Calculated properties

LuZn3N3 (P63/mmc) was studied in strained cells' stresses (r2SCAN), where its longitudinal modulus M passed to AMSET equals 256 GPa.

α-germanium monoselenide (Pnma) was studied in strained cells' stresses (r2SCAN+rVV10), where its longitudinal modulus M passed to AMSET equals 56 GPa.

orthorhombic ordered CdSe0.5S0.5 (Pna21) (temperature: 600, bands: hse06, carriers: electrons, doping: 19) was studied in strained cells' stresses (r2SCAN), where its longitudinal modulus M passed to AMSET equals 77 GPa.

SrZnOSe (P63mc) (temperature: 600, carriers: holes, doping: 19) was studied in strained cells' stresses (r2SCAN+rVV10), where its longitudinal modulus M passed to AMSET equals 108 GPa.

Within strained cells' stresses (r2SCAN+U), CaWO4 (I41/a) is found to have a longitudinal modulus M passed to AMSET of 135 GPa.

orthorhombic ZnK2O2 (Ibam) was studied in strained cells' stresses (r2SCAN), where its longitudinal modulus M passed to AMSET equals 71 GPa.

tetragonal CdAg2SiTe4 (I-4) (temperature: 600, bands: hse06, carriers: electrons, doping: 19) was studied in strained cells' stresses (r2SCAN+rVV10), where its longitudinal modulus M passed to AMSET equals 66 GPa.

monoclinic ordered InSe0.75S0.25 (Cm) (temperature: 900, bands: hse06, carriers: electrons, doping: 19) was studied in strained cells' stresses (r2SCAN+rVV10), where its longitudinal modulus M passed to AMSET equals 49 GPa.

monoclinic Be2MgSe3 (Cc) was studied in strained cells' stresses (r2SCAN+rVV10), where its longitudinal modulus M passed to AMSET equals 116 GPa.

rhombohedral PdSr4O6 (R-3c) was studied in strained cells' stresses (r2SCAN), where its longitudinal modulus M passed to AMSET equals 177 GPa.

hexagonal Ba3SbBO3 (P63/mmc) (temperature: 900, bands: hse06, carriers: holes, doping: 19) was studied in strained cells' stresses (r2SCAN+rVV10), where its longitudinal modulus M passed to AMSET equals 89 GPa.

tetragonal In2TeSe4 (I4/m) was studied in strained cells' stresses (r2SCAN+rVV10), where its longitudinal modulus M passed to AMSET equals 49 GPa.

Within strained cells' stresses (r2SCAN), RbAs (P212121) is found to have a longitudinal modulus M passed to AMSET of 27 GPa.

monoclinic Mg2Ge2As3P (C2) (temperature: 600, bands: hse06, carriers: holes, doping: 19) was studied in strained cells' stresses (r2SCAN), where its longitudinal modulus M passed to AMSET equals 104 GPa.

tetragonal ordered AlSb0.5P0.5 (I-42d) was studied in strained cells' stresses (r2SCAN+rVV10), where its longitudinal modulus M passed to AMSET equals 127 GPa.

Within strained cells' stresses (r2SCAN), Zn2GeS4 (I-4) (temperature: 300, bands: hse06, carriers: electrons, doping: 19) is found to have a longitudinal modulus M passed to AMSET of 92 GPa.

CaSn2O3 (Pnma) was studied in strained cells' stresses (r2SCAN), where its longitudinal modulus M passed to AMSET equals 77 GPa.

CuAlTe2 (I-42d) (temperature: 600, bands: hse06, carriers: holes, doping: 19) was studied in strained cells' stresses (r2SCAN+rVV10), where its longitudinal modulus M passed to AMSET equals 95 GPa.

orthorhombic AlSiCN (Pmn21) (temperature: 900, bands: hse06, carriers: holes, doping: 19) was studied in strained cells' stresses (r2SCAN+rVV10), where its longitudinal modulus M passed to AMSET equals 433 GPa.

hexagonal gallium(II) telluride (P63/mmc) was studied in strained cells' stresses (r2SCAN+rVV10), where its longitudinal modulus M passed to AMSET equals 49 GPa.

Within strained cells' stresses (r2SCAN+rVV10), InTe (P63/mmc) (temperature: 300, bands: hse06, carriers: electrons, doping: 19) is found to have a longitudinal modulus M passed to AMSET of 40 GPa.

Within strained cells' stresses (r2SCAN+rVV10), monoclinic MgTeO4 (P2/c) (temperature: 900, bands: hse06, carriers: holes, doping: 19) is found to have a longitudinal modulus M passed to AMSET of 263 GPa.

orthorhombic bismuth tantalate (Pnna) was studied in strained cells' stresses (r2SCAN), where its longitudinal modulus M passed to AMSET equals 172 GPa.

chalcopyrite MgSnAs2 (I-42d) was studied in strained cells' stresses (r2SCAN), where its longitudinal modulus M passed to AMSET equals 87 GPa.

Within strained cells' stresses (r2SCAN), tetragonal Ga2AgNaO4 (I-4) is found to have a longitudinal modulus M passed to AMSET of 136 GPa.

Within strained cells' stresses (r2SCAN+rVV10), monoclinic InSbSe (Pm) is found to have a longitudinal modulus M passed to AMSET of 36 GPa.

hexagonal Y2CSe (P63/mmc) (temperature: 600, bands: hse06, carriers: electrons, doping: 19) was studied in strained cells' stresses (r2SCAN), where its longitudinal modulus M passed to AMSET equals 200 GPa.

Within strained cells' stresses (r2SCAN+rVV10), hexagonal zinc sulphide (P6222) is found to have a longitudinal modulus M passed to AMSET of 149 GPa.

Na2SiS3 (Cmc21) was studied in strained cells' stresses (r2SCAN), where its longitudinal modulus M passed to AMSET equals 49 GPa.

trigonal CdNa2TeS (P3m1) was studied in strained cells' stresses (r2SCAN), where its longitudinal modulus M passed to AMSET equals 48 GPa.

Within strained cells' stresses (r2SCAN), tetragonal GaBe2CuTe4 (I-42m) is found to have a longitudinal modulus M passed to AMSET of 103 GPa.

orthorhombic Sr3P4 (Fdd2) (temperature: 900, bands: hse06, carriers: holes, doping: 19) was studied in strained cells' stresses (r2SCAN), where its longitudinal modulus M passed to AMSET equals 84 GPa.